Simulation summary

formula	symmetry	system	method	remark	result
2H-molybdenum(IV) sulfide	-	Mg_Mo	G0W0 from r2SCAN + r2SCAN+rVV10 relaxation energies	a doubtful quasiparticle; not converged with the cell's size; not checked against measurements	(2-/-) CTL above the VBM 0.88 eV
ferroelectric lithium metaniobate	-	B_i	HSE	a lower state may be missing; a less sure level; the host's gap is unsure; this method missed its lab check	(2+/3+) CTL above the VBM 4.23 eV; (2+/3+) CTL below the CBM 1.00 eV
Ge on B's site beside a vacancy of N in free-standing monolayer h-BN	-	-	dielectric-dependent range-separated hybrid r2SCAN	such values missed their lab check	(0/+) CTL above the VBM 2.14 eV; ε(+1/0) vs. vacuum -5.71 eV; (-/0) CTL above the VBM 6.09 eV; ε(0/-1) vs. vacuum -1.76 eV
hafnon (hafnium(IV) silicate)	-	As_O	HSE	an unsure finite-size correction; the host's gap may be too narrow; not checked against measurements	(3+/5+) CTL above the VBM 2.66 eV; (3+/5+) CTL below the CBM 4.56 eV
alpha-aluminium oxide	No. 167	(H_i–Cl_O) defect complex, global-minimum configuration found for each charge state	HSE	not checked against measurements	(0/2+) CTL above the VBM 5.21 eV; linear pressure coefficient of ε(+2/0) − E_VBM -1 meV/GPa; pressure coefficient of the depth of the (+2/0) charge transition level below the conduction band edge 52 meV/GPa
m-hafnium dioxide	-	Ir_Hf, M_tot = 0 μ_B at q = +1, M_tot = 1 μ_B at q = 0	DD-r2SCAN	the spin is unsure	(0/+) CTL above the VBM 1.91 eV; (0/+) CTL below the CBM 4.67 eV
sinoite (disilicon dinitride oxide)	-	Au_Si	DD-RSH-CAM	spin-orbit coupling matters here, and is left out; less sure for a partly filled d or f shell; the host's gap may be too wide	(3-/2-) CTL above the VBM 5.55 eV; (3-/2-) CTL below the CBM 2.55 eV
an extra Cu atom in hydrogenated amorphous silicon carbonitride (SiCN:H) with 21% H	-	mean over cells' lowest sites	DD-PBE0 on r2SCAN geometries	not checked against measurements; the glass is a bond-switching model; charge or spin leaves the guest in some cells; the guest binds to a flaw of the glass in some cells	(0/+) CTL above the VBM 2.16 eV
O2 on Se's site in free-standing monolayer InSe	-	-	HSE	the carrier is lower when delocalised; one charge is never the lowest in HSE06 (negative U); such values missed their lab check	(-/0) CTL above the VBM 2.85 eV; (-/0) CTL below the CBM -0.58 eV; ε(0/-1) vs. vacuum -3.58 eV; (2-/-) CTL above the VBM 2.29 eV; (2-/-) CTL below the CBM -0.02 eV; ε(-1/-2) vs. vacuum -4.14 eV
Ta3N5	Cmcm	interstitial Na	HSE06 + a hydrogenic model with r2SCAN's band mass	a lower state may be missing; this method missed its lab check	(0/+) CTL above the VBM 2.27 eV; (0/+) CTL below the CBM 0.00 eV
AlAs (aluminium arsenide)	-	Co_Al, global-minimum configuration found for each charge state	r²SCAN	not checked against measurements	(-/0) CTL above the VBM 0.30 eV; linear pressure coefficient of ε(0/-1) − E_VBM 14 meV/GPa; pressure coefficient of the depth of the (0/-1) charge transition level below the conduction band edge -34 meV/GPa
AlSb (aluminium antimonide)	-	O_Sb	r2SCAN+rVV10 with HSE06 band edges	spin-orbit coupling matters here, and is left out; a charge may not be stable; this method missed its lab check	(0/+) CTL above the VBM 0.63 eV; (0/+) CTL below the CBM 1.12 eV; (-/0) CTL above the VBM 0.69 eV; (-/0) CTL below the CBM 1.07 eV
α-quartz silicon(IV) oxide	-	As_O	G0W0 from r2SCAN + r2SCAN relaxation energies	an unsure finite-size correction; the carriers may be the host's own; a charge may not be stable; the host's gap may be too narrow; not converged with the cell's size; not checked against measurements	(3+/4+) CTL above the VBM 0.77 eV
InN (indium mononitride)	-	Mg_i	HSE06 + a hydrogenic model with r2SCAN's band mass	an unsure finite-size correction; a lower state may be missing; this method missed its lab check	(+/2+) CTL above the VBM 0.66 eV; (+/2+) CTL below the CBM 0.02 eV; (0/+) CTL above the VBM 0.68 eV; (0/+) CTL below the CBM 0.00 eV
Pt-site vacancy in a freestanding monolayer of the 1T polytype of PtS2	-	-	dielectric-dependent range-separated hybrid r2SCAN	the defect holds the carrier little better than the perfect sheet does; an unsure charge correction; such values missed their lab check	(2-/-) CTL above the VBM 3.20 eV; (2-/-) CTL below the CBM -0.04 eV; ε(-1/-2) vs. vacuum -4.06 eV
monoclinic InGaZnO4 (indium gallium zinc oxide)	No. 10	(Zn_Ga–Ga_Zn) defect complex, ordered cations, ground-state configuration in each charge state	HSE	its two charges lie on unlike sites or axes; not checked against measurements	(0/+) CTL above the VBM 0.24 eV; linear pressure coefficient of ε(+1/0) − E_VBM -24 meV/GPa; pressure coefficient of the depth of the (+1/0) charge transition level below the conduction band edge 47 meV/GPa